DFT results

According to DFT (r2SCAN), Hf2 O5 Pb1 (Cmmm, orthorhombic) has a crystal density of 9.62 g/cm³, an energy relative to competing phases of 113 meV atom⁻¹ and a cohesive energy of the solid of 6.77 eV per atom.
At the r2SCAN+rVV10 level, FeNbTe2 (P21/c) shows a calculated VBM–CBM gap of 0.00 eV.
According to DFT (r2SCAN), a (30-2) slab of C16 Ru1 Ta8 Ti7 (P-1, triclinic) has a surface energy σ of 1.68 J/m^2.
According to DFT (r2SCAN), Al3 Ir1 Nb2 (P63/mmc, hexagonal) has an average volume per atom of 15.4 Å³ per atom.